Calculated properties

formula & symmetry & case & method & remark & work function [eV] \\
\hline
Ca1 P1 Pt1 & No. 194 & (11-20) face, 8.0 Å slab & PBEsol & - & 3.97 \\
Au1 Pd8 Sn2 & No. 71 & (001) face, 17.9 Å slab & HSE06 & - & 4.78 \\
L12 YPd3 & Pm-3m & (111) surface, 11.7 Å film & PBEsol & - & 4.20 \\
Mg1 Pt2 Ta1 & - & slab model of the (110) surface, ca. 12 Å thick, outermost magnesium exchanged for indium & MS-PBEl & - & 4.56 \\
Ir3 La8 & No. 148 & (0001) face, 12.2 Å slab & PBEsol & - & 2.60 \\
Al2 In1 & No. 164 & (11-20) face, 4.5 Å slab & LDA & - & 4.36 \\
MgYPd4Sn2 & R-3m & (11-20) surface, 6.9 Å film & PBEsol & - & 4.09 \\
IrCo2NiGa4 & R-3m & (11-20) surface, 8.2 Å film & HISS & doubtful & 4.71 \\
SrNiSi2 & - & (11-20) film, about 10 Å thick (on the ordered crystal's own axes) & vdW-DF2 & - & 3.15 \\
Co1 Mn1 Ni1 Se3 & - & Se-site P (next to 2 Mn and 3 Ni) in a sheet, on 1 of 18 sublattice sites & r2SCAN+rVV10 & doubtful: the cells may be in different spin or electronic states, so their differences needn't come from the stated change & 5.23 \\
D0a MoNi3 & - & (001) face, 13.2 Å slab & OFR2 & - & 4.45 \\
Al2 Ir1 Rh1 & No. 225 & (110) face, 10.5 Å slab & r2SCAN+SOC & - & 5.04 \\